Computed values

amorphous HfO₂ surface bearing 6.7 OH groups per nm², reaction C8H17S* + H2O → OctSH + OH* at a full inhibitor layer of 1-octanethiol (bound by OctSH + OH* → C8H17S* + H2O; 4.2 per nm²), 1.19 nm² cell / r2SCAN+rVV10 (remark: this method missed its lab check on layers' densities and losses; one patch of a glass that a learned potential made) / activation barrier relative to the adsorbed state: 0.86 eV / apparent barrier (transition state vs. separated reactants): -0.28 eV / reaction energy to the adsorbed products, relative to the separated reactants: -1.48 eV / reaction energy from the separated reactants to the separated products: 0.23 eV / energy cost of desorbing the volatile by-product: 1.71 eV
bare TiN(100), reaction Ru(tmm)(CO)3 → Ru(tmm)(CO)2* + CO* (Ru(tmm)(CO)3 = tricarbonyl(trimethylenemethane)ruthenium) at a full inhibitor layer of phenylphosphonic acid (bound by PhPO3H2 → PC6H6O3* + ½ H2; 4.5 per nm²), 1.78 nm² cell / rev-vdW-DF2//r2SCAN+rVV10 (remark: not checked against measurements; from a constrained structure, not a true saddle; its electronic state is in doubt) / activation barrier relative to the adsorbed state: 4.61 eV
a-Si₃N₄ with 4.3 F/nm² and 4.3 NH/nm², reaction N-H* + RuCp2 → N-Ru(C5H5)* + CpH (RuCp2 = bis(cyclopentadienyl)ruthenium), 1.16 nm² cell / HSE06-D3(BJ)//r2SCAN+rVV10 (remark: r2SCAN+rVV10 missed its lab check on barriers; a higher saddle may lie on the way; its edge-sharing tetrahedra may be unusually reactive; one patch of a glass that a learned potential made; the slab has a lower form) / activation barrier relative to the adsorbed state: 2.67 eV / apparent barrier (transition state vs. separated reactants): 1.90 eV
bare Ru(0001) slab, reaction C8H10N* + H2O → PhNMe2 + OH* at a full inhibitor layer of N,N-dimethylaniline (bound by PhNMe2 → C8H10N* + ½ H2; 1.9 per nm²), 1.57 nm² cell / rev-vdW-DF2//r2SCAN+rVV10 (remark: r2SCAN+rVV10 missed its lab check on layers' densities and losses; a higher saddle may lie on the way) / activation barrier relative to the adsorbed state: 1.04 eV / apparent barrier (transition state vs. separated reactants): 0.66 eV